Computed values

Q: What does r2SCAN+D3(BJ) give for LaAgTa2O7 in I-4m2 (under uniaxial strain of -1% in the [110] direction) (remark: doubtful)?
A: The m_h* (harmonic average over directions) is 2.517 m_e.

Task: estimate the LAK result for ZrGeO4 in Cmmm.
Answer: m_h* (harmonic average over directions) 1.750 m_e

Task: estimate the vdW-DF-cx result for Mg2Zn3O5 in R3m.
Answer: m_h* (harmonic average over directions) 0.808 m_e

Task: estimate the PBE result for beta-quartz SiO2 (+1% equibiaxial strain in (0001)) (remark: doubtful).
Answer: m_h* (harmonic average over directions) 2.485 m_e